DFT results

## antiparallel bilayer of H-WTe2 on SnS2 sliding from AbC AcA to AbC BaB stacking, sites lettered from the bottom, anions in capitals, strained to a common lattice
HSE06-D3(BJ) on r2SCAN+rVV10 geometries results
remark: not checked against measurements; rough, as the gap is nearly or fully closed
change in the electrostatic potential step (top vacuum minus bottom vacuum): -162.6 mV
switchable out-of-plane polarization P_2D (half the absolute change in dipole per area): 0.720 pC/m